Computed values

r2SCAN+rVV10 run on amorphous Si3N4 with 4.3 NH2 and 4.3 NH per nm², reaction [C4H6O2]H* + RuO4 → [C4H6O2]ORuO2(OH)* at a full inhibitor layer of butanoic acid (bound by nPrCOOH + NH2* → C4H7O2* + NH3; 4.3 per nm²), 1.16 nm² cell (remark: one patch of a glass that a learned potential made; the slab has a lower form) finished: reacting H–O bond distance at the saddle point = 1.15 Å, reacting C–O bond distance at the saddle point = 2.52 Å, reacting C–H bond distance at the saddle point = 1.44 Å
PBE0-D3(BJ)//ωB97X-D3(BJ) run on pre-reaction complex of the gas-phase addition MoO₂I₂ + CH₃OH → MoO(CH₃O)(OH)I₂, S = 0 (remark: not checked against measurements) finished: ΔH_298 with respect to the isolated reactants = -37.8 kJ/mol
HSE06 run on hexagonal La₂O₃, lanthanum-site cerium (remark: this charge state isn't settled) finished: dNN(Ce–O) at q = -2 = 2.34 Å, Ce dopant offset from the lattice site at q = -2 = 0.13 Å
harmonic transition-state theory on RPBE//rev-vdW-DF2 run on bond-breaking step that turns adsorbed SiCl₃F into adsorbed SiCl₂F plus chlorine adatom on Ni/Si-terminated NiSi(111) (remark: the reactant is unbound in this method, so this means little) finished: base-10 logarithm of the forward reaction rate constant in s⁻¹ at 200 °C = 4.4, base-10 logarithm of the forward reaction rate constant in s⁻¹ at 300 °C = 5.8, base-10 logarithm of the forward reaction rate constant in s⁻¹ at 400 °C = 6.7
r2SCAN+rVV10 run on bare W(110) slab, reaction HfCl4 → HfCl3* + Cl* at a full inhibitor layer of N,N-dimethylaniline (bound by PhNMe2 → C8H10N* + ½ H2; 2.0 per nm²), 1.48 nm² supercell finished: Bader net atomic charge of the reacting W at the saddle point = 0.19 e, Bader net atomic charge of the reacting Hf at the saddle point = 2.33 e, Bader net atomic charge of the reacting Cl at the saddle point = -0.69 e
HISS run on an O vacancy with added 2 F near the interface of amorphous SiO2 on amorphous InGaZnO4 (model 2), 5.7 Å into the amorphous SiO2 from interface 2 (remark: one site in one model; shallow levels aren't counted) finished: q for E_VBM ≤ EF ≤ E_CBM in a-InGaZnO₄ = 0.00 e
r²SCAN run on Sc substituting for Al at the coincidence interface of Al₃Sc(111) with N-terminated WC-type TaN(0001), one antisite atom per 0.87 nm², 1:4 coincidence of surface cells, 0° rotation, TaN strained by -1.6% and -1.6% (remark: this method missed its lab check; an idealized interface, with no sites tried inside the TaN; the conductor would break within itself first; the fracture surfaces are metastable) finished: ΔW_sep per antisite (Rice–Wang), antisite on the TaN fracture surface, negative if embrittling = -2.90 eV, work-of-separation change per unit area with the antisite atom on the TaN fracture surface = -0.54 J/m^2
LAK + Boltzmann transport with a constant mean free path run on OsY₃ [Pnma, No. 62], r²SCAN geometry, c < a < b setting (remark: not checked against measurements) finished: orbital magnetoresistance with the field perpendicular to the current (three-axis average, field × mean free path = 100 T nm) = 4.2 %, orbital magnetoresistance with the field perpendicular to the current (three-axis average, field × mean free path = 1000 T nm) = 91 %, orbital Δρ/ρ (B ∥ I, three-axis average, Bℓ = 100 T nm) = 2.7 %, orbital Δρ/ρ (B ∥ I, three-axis average, Bℓ = 1000 T nm) = 44 %
transition-state theory with Eckart tunneling on PW6B95-D3(BJ)//ωB97X-D3(BJ) run on gas-phase reaction Ru(tmm)(CO)2 + Si(OH)(NH2)3 → RuH(OSi(NH2)3)(tmm)(CO)2, second reactant: a molecular model of a silanol on nitride; surface modeled: silicon nitride; tmm: trimethylenemethane (remark: not checked against measurements; in ωB97M-V at 300 °C it's limited by the product's own Gibbs energy, so only an upper bound; the pair has a much lower bound form, so the molecule may stay on the site instead; the new group bends back onto the metal, which a surface may not allow; a species has a lower, rearranged form; needs a change of spin, so may be far slower; a species is a high-lying triplet, not what would really form) finished: log10 of the singlet-channel high-pressure limiting rate coefficient in cm³ molecule⁻¹ s⁻¹ at 100 °C = -29.8, log10 of the singlet-channel high-pressure limiting rate coefficient in cm³ molecule⁻¹ s⁻¹ at 200 °C = -26.8, log10 of the singlet-channel high-pressure limiting rate coefficient in cm³ molecule⁻¹ s⁻¹ at 300 °C = -24.8, log10 of the singlet-channel high-pressure limiting rate coefficient in cm³ molecule⁻¹ s⁻¹ at 400 °C = -23.4
LC-ωPBE-D3(BJ)/SMD//B3LYP-D4 with no outer waters run on reaction of [Pt(H₂O)₄]²⁺ with SO₄²⁻ in water to give [Pt(SO₄)(H₂O)₃] and H₂O, ligand, in any protonation state: sulfate (remark: the same calculation in ωB97M-V/SMD missed its lab check; the method's mean absolute error on like measurements is 8.8 log units) finished: log10 K_assoc at T = 25 °C = 15.5
ωB97M-V//r2SCAN+rVV10 run on hydroxylated TiO₂ (anatase) (001), 4.7 terminal OH/nm^2, reaction O-H* + SiCl4 → O-SiCl3* + HCl (first ligand exchange), 1.28 nm² surface cell (remark: r2SCAN+rVV10 missed its lab check on barriers; a lower path may exist; the saddle covers only part of the step) finished: transition-state energy relative to the separated reactants = 0.17 eV, Eb,rev referenced to the adsorbed products = 1.02 eV
HSE06 ΔSCF on r2SCAN geometries run on amorphous phase of InGaZnO₄ (270 K/ps quench), nearest metal to an H on metal at an O vacancy holding two H (charge +2) (remark: not checked against measurements; a learned potential made the glass; some sites include a lasting rearrangement of the glass) finished: 1-sigma scatter of the Ga 2p core-electron binding energy shift (ΔCEBE) across 5 sites where the atom concerned is gallium = 0.18 eV
HSE06 on r2SCAN+rVV10 geometries run on antipolar Pbca phase of HfO₂ with Ca substituted on 3.12% of the cation sites and 1.56% of the O sites vacant for charge compensation, epitaxially strained to the (001) plane of the polar phase at +2% biaxial strain, in its own lowest-energy orientation, single Hf₃₁CaO₆₃ SQS (remark: not checked against measurements) finished: energy relative to the polar orthorhombic Pca2_1 film = -18.6 meV per formula unit
r²SCAN run on Cl-decorated Σ11 (332)[11̄0] STGB of FCC Cu, areal solute density 0.83 atoms/nm² (remark: this method missed its lab check) finished: E_seg at the most stable site (reference: most stable site in bulk Cu, negative = bound) = -0.96 eV
r2SCAN+rVV10 run on coincidence interface of Cu(111) with bcc Ta(110), 14:10 surface unit cells, twist angle 10.2°, in-plane strain in Ta of 3.1% and -2.7% (remark: the same calculation in r2SCAN missed its lab check; an idealized interface) finished: work of adhesion = 4.08 J/m^2
harmonic transition-state theory on RPBE//rev-vdW-DF2 run on reaction C2H2* → 2 CH* on Si-terminated tetragonal MoSi2(112) precovered with 7.3 Si per nm², surface cell area 1.24 nm² (remark: the barrier may be too high, as the path starts above the reactants' lowest state; the surface itself rearranges; counts from the reactant's rearranged layer; the top may be too high, as its layer is in a higher form than the reactant's; the search may have missed a lower arrangement of the layer) finished: log10 of the reverse rate constant in s⁻¹ at 300 °C, per site at unit coverages = 0.3, log10 of the reaction probability per incident gas molecule at 300 °C = -4.5
r2SCAN+rVV10 run on a free-standing (010) film of 6 cation layers cut from antipolar orthorhombic (Pbca) HfO2, indexed on a 10.0 × 5.2 × 5.0 Å cell, with 5 H2O taken up on each face per 50 Å² cell (remark: not checked against measurements) finished: layer-averaged cation Bader charge (cation layer 1 from the surface, mean of top and bottom) = 2.68 e, layer-averaged cation Bader charge (cation layer 2 from the surface, mean of top and bottom) = 2.66 e, layer-averaged cation Bader charge (cation layer 3 from the surface, mean of top and bottom) = 2.66 e
DD-RSH-CAM run on α-AlF₃, aluminum-site tungsten (remark: spin-orbit coupling matters here, and is left out; less sure for a partly filled d or f shell; the carriers may be the host's own; a charge may not be stable; the host's gap may be too wide) finished: (3+/2+) CTL above the VBM = 3.70 eV, (3+/2+) CTL below the CBM = 11.82 eV
HSE06 run on polar orthorhombic (Pca21) ZrO2 with Al on 12.5% of the cation sites, Ge on 6.25% of the cation sites and compensating vacancies on 3.12% of the O sites, stress-free, one quasi-random Zr26Al4Ge2O62 cell (remark: the polar phase is strongly distorted) finished: average low-frequency dielectric constant at constant strain = 24.6, static dielectric constant for E ∥ a (long axis), clamped cell = 19.4, κ along b (static, fixed strain) = 25.9, static dielectric constant along the polar c axis at fixed strain = 28.6
harmonic transition-state theory on r2SCAN+rVV10//rev-vdW-DF2 run on surface reaction SiHF₃_ads → SiHF₂_ads + F_ads on C54-type TiSi₂(131) terminated by both Si and Ti atoms (axis convention a < b < c) (remark: the same calculation in rev-vdW-DF2 missed its lab check on barriers; the barrier may be too low, as DFT didn't follow the whole path) finished: base-10 logarithm of the forward reaction rate constant in s⁻¹ at 200 °C = 11.9, base-10 logarithm of the forward reaction rate constant in s⁻¹ at 300 °C = 12.0, base-10 logarithm of the forward reaction rate constant in s⁻¹ at 400 °C = 12.1, log10 of the reverse rate constant in s⁻¹ at 300 °C, per site at unit coverages = 4.5, log10 of the reaction probability per incident gas molecule at 300 °C = 0.0
RPBE ΔSCF on r2SCAN+rVV10 geometries run on pristine CoSi₂(111) terminated by a complete Si–Co–Si triple layer, C atom (bonded to 3 H and C; one of 6 alike) of intact adsorbed SiH2(NHtBu)2, surface concentration Γ = 0.91 nm⁻² (remark: its lab check passed, but had no case like this; at best metastable, as a reacted form is lower) finished: C 1s binding energy (referenced to the Fermi level, calibrated to one measured line) = 284.50 eV
r2SCAN+rVV10 run on 4-atom In cluster on the bare ZrN(100) surface, lowest in energy among the flat-lying isomers finished: closest In···In contact within the cluster = 3.23 Å, shortest adsorbate–N(surface) distance = 2.41 Å, sum of the Bader charges of the cluster atoms = -0.81 e, Hirshfeld-partitioned net spin moment on the supported cluster = 0.0 μ_B, adhesion energy relative to the free cluster frozen in its supported geometry (positive = bound) = 7.03 eV
transition-state theory on rev-vdW-DF2//r2SCAN+rVV10 run on methylated amorphous SiO2 (a model of SiOCH), with 2.8 Si-CH3 and 1.4 OH per nm², reaction O-H* + SiMe3Cl → O-SiMe3* + HCl (SiMe3Cl = chlorotrimethylsilane), 1.45 nm² cell, gas at 10 Pa (remark: this method missed its lab check on sticking probabilities; one patch of a glass that a learned potential made; the slab may have a lower form) finished: log10 of the net turnover frequency in s⁻¹ at 150 °C, neglecting competing reactions = -10.1, log10 of the net turnover frequency in s⁻¹ at 250 °C, neglecting competing reactions = -8.2, log10 of the net turnover frequency in s⁻¹ at 350 °C, neglecting competing reactions = -7.0, log10 of the net turnover frequency in s⁻¹ at 450 °C, neglecting competing reactions = -6.1
HSE06 run on 3C-GaP, interstitial carbon atom, Δμi = 0 for all elements, relative to the elemental phases (remark: a lower state may be missing; not checked against measurements) finished: defect formation energy at mid-gap = 4.89 eV, favored charge state for the Fermi level at the gap center = 0.00 e, defect formation energy at the valence band maximum (q = +1) = 3.93 eV, defect formation energy at the valence band maximum (q = 0) = 4.89 eV, defect formation energy at the valence band maximum (q = -1) = 6.41 eV, defect formation energy at the valence band maximum (q = -2) = 8.44 eV